Computed values

Task: estimate the r2SCAN result for Co at the Ir position in BaIrNiCu in R3m (substituted fraction x = 1/8).
Answer: lattice constant a 4.231 Å, lattice constant c 16.23 Å, mean distance from the doped site to its 6 nearest neighbours 2.423 Å and change in volume per atom -0.052 %

Q: What does HSE06 give for MgPb3S3Se in Cm?
A: The lattice constant a is 13.75 Å, the lattice constant b is 4.113 Å, the lattice constant c is 7.255 Å, the density is 6.763 g/cm³, the mean distance to the nearest neighbour is 2.766 Å and the β of the conventional cell is 100.6 °.

Q: What does r2SCAN give for K$_3$YCl$_6$ in R$\bar{3}$?
A: The lattice constant a is 7.813 Å and the lattice constant c is 18.57 Å.

Q: What does r2SCAN give for Ge at the Sn position in Au$_3$In$_3$Sn in R$\bar{3}$ (substituted fraction x = 1/4)?
A: The lattice constant a is 8.175 Å, the lattice constant c is 17.28 Å, the mean distance from the doped site to its 6 nearest neighbours is 2.775 Å and the change in volume per atom is -1.550 %.

Task: estimate the r2SCAN result for V substituting for Zn in rock-salt ZnO in Fm-3m (12.5% V).
Answer: lattice constant a 4.279 Å, mean distance from the doped site to its 6 nearest neighbours 2.151 Å and change in volume per atom 0.806 %

Q: What does r2SCAN give for CdHg$_2$STe$_2$ in Imm2?
A: The lattice constant a is 4.507 Å, the lattice constant b is 4.513 Å, the lattice constant c is 18.86 Å, the density is 6.935 g/cm³, the mean distance to the nearest neighbour is 2.713 Å and the shortest distance between two atoms is 2.594 Å.

Q: What does r2SCAN give for Au$_3$Ag$_7$Al in P3?
A: The lattice constant a is 5.716 Å and the lattice constant c is 7.028 Å.

Task: estimate the r2SCAN result for Co substituting for Ir in CaIrP in P213 (1 in 8).
Answer: lattice constant a 6.153 Å, mean distance from the doped site to its 3 nearest neighbours 2.116 Å and change in volume per atom -1.451 %

Task: estimate the r2SCAN result for a substitutional Ni impurity (7-fold site) in alpha-rhombohedral elemental boron (substituted fraction x = 1/48).
Answer: lattice constant a 4.956 Å, lattice constant c 12.51 Å, mean distance from the doped site to its 7 nearest neighbours 2.015 Å and change in volume per atom 1.471 %

Q: What does HSE06 give for KAuCdS$_2$ in P2/c?
A: The lattice constant a is 6.988 Å, the lattice constant b is 5.585 Å, the lattice constant c is 7.157 Å, the density is 5.055 g/cm³, the mean distance to the nearest neighbour is 2.554 Å and the β of the conventional cell is 104.0 °.

Task: estimate the r2SCAN+rVV10 result for a sheet of PtPdTe3S.
Answer: lattice constant a 3.919 Å and height between the outermost atoms 7.927 Å

Q: What does r2SCAN give for Co substituting for Sn in chalcopyrite CdSnAs2 in I-42d (1 in 8)?
A: The lattice constant a is 6.112 Å, the lattice constant c is 11.81 Å, the mean distance from the doped site to its 4 nearest neighbours is 2.322 Å and the change in volume per atom is -2.845 %.